Crystal  System  Theory  Remark  Result
dissociation of [TaO(C3H2O4)(OH)2(H2O)]⁻ into [TaO(C3H2O4)(OH)3]²⁻ and H⁺ in water  ligand, in any protonation state: malonate  PBE0-D3(BJ)/SMD//B3LYP-D4 with no outer waters and a literature proton hydration energy  the same calculation in ωB97M-V/SMD missed its lab check; the method's mean absolute error on like measurements is 4.1 log units  pKa at 25 °C 9.5
acid dissociation [MoO2(C2HO4)2(H2O)] ⇌ [MoO2(C2H2O4)(C2O4)(OH)]⁻ + H⁺ in water  ligand, in any protonation state: oxalate  ωB97M-V/C-PCM//B3LYP-D4 with no outer waters and a literature proton hydration energy  the same calculation in ωB97M-V/SMD missed its lab check  pKa at 25 °C -9.0
acid dissociation [Mg(C6H6O7)(H2O)3] ⇌ [Mg(C6H5O7)(H2O)3]⁻ + H⁺ in water  ligand, in any protonation state: citrate  ωB97M-V/SMD//B3LYP-D4 with 12 explicit outer waters  this method missed its lab check; the method's mean absolute error on like measurements is 1.6 log units  pKa at 25 °C 1.2; standard Gibbs energy of reaction at 25 °C 6.6 kJ/mol
aqueous equilibrium [Hg(C2H5NO2)(OH)]⁺ + H2O ⇌ [Hg(C2H4NO2)(OH)(H2O)] + H⁺  ligand, in any protonation state: glycinate  r2SCAN-D4/SMD//B3LYP-D4 with no outer waters and a literature proton hydration energy  the same calculation in ωB97M-V/SMD missed its lab check; the method's mean absolute error on like measurements is 4.0 log units  pKa at 25 °C 1.7
acid dissociation [ScF3(H2O)3] ⇌ [ScF3(OH)(H2O)2]⁻ + H⁺ in water  -  PBE0-D3(BJ)/SMD//B3LYP-D4 with 12 explicit outer waters  the same calculation in ωB97M-V/SMD missed its lab check; the method's mean absolute error on like measurements is 2.2 log units  pKa at 25 °C 6.0
aqueous-phase conversion of [VO(C6H7O7)(OH)(H2O)]⁺ to [VO(C6H6O7)(OH)(H2O)] with release of H⁺  ligand, in any protonation state: citrate  PBE0-D3(BJ)/SMD//B3LYP-D4 with no outer waters and a literature proton hydration energy  the same calculation in ωB97M-V/SMD missed its lab check; the method's mean absolute error on like measurements is 4.1 log units  pKa at 25 °C -5.4
the aqueous equilibrium [Te(C3H2O4)(OH)5]⁻ ⇌ [TeO(C3H2O4)(OH)4]²⁻ + H⁺  ligand, in any protonation state: malonate  ωB97M-V/C-PCM//B3LYP-D4 with no outer waters and a literature proton hydration energy  the same calculation in ωB97M-V/SMD missed its lab check  pKa at 25 °C 8.8
the aqueous equilibrium [Pb(H3SiO4)(H2O)3]⁺ ⇌ [Pb(H3SiO4)(OH)(H2O)2] + H⁺  ligand, in any protonation state: silicate  ωB97M-V/C-PCM//B3LYP-D4 with no outer waters and a literature proton hydration energy  the same calculation in ωB97M-V/SMD missed its lab check  pKa at 25 °C 3.3
dissociation of aqueous [Sr(C6H6O7)(H2O)6] into [Sr(C6H5O7)(H2O)5]⁻, H⁺ and H2O  ligand, in any protonation state: citrate  ωB97M-V/SMD//B3LYP-D4 with no outer waters and a literature proton hydration energy  this method missed its lab check; the method's mean absolute error on like measurements is 4.1 log units  pKa at 25 °C 3.6; standard Gibbs energy of reaction at 25 °C 20.6 kJ/mol
acid dissociation [Ta(H3SiO4)2(OH)3(H2O)] ⇌ [Ta(H3SiO4)2(OH)4]⁻ + H⁺ in water  ligand, in any protonation state: silicate  PBE0-D3(BJ)/SMD//B3LYP-D4 with 12 explicit outer waters  the same calculation in ωB97M-V/SMD missed its lab check; the method's mean absolute error on like measurements is 2.2 log units  pKa at 25 °C 0.5
aqueous equilibrium [Cd(C3H3O4)(H2O)5]⁺ + H2O ⇌ [Cd(C3H2O4)(H2O)6] + H⁺  ligand, in any protonation state: malonate  ωB97M-V/SMD//B3LYP-D4 with 12 explicit outer waters  this method missed its lab check; the method's mean absolute error on like measurements is 1.6 log units  pKa at 25 °C 4.8; standard Gibbs energy of reaction at 25 °C 27.5 kJ/mol
acid dissociation [WOCl(OH)2(H2O)2] ⇌ [WOCl(OH)3(H2O)]⁻ + H⁺ in water  -  r2SCAN-D4/SMD//B3LYP-D4 with 12 explicit outer waters  the same calculation in ωB97M-V/SMD missed its lab check; the method's mean absolute error on like measurements is 2.6 log units  pKa at 25 °C 2.6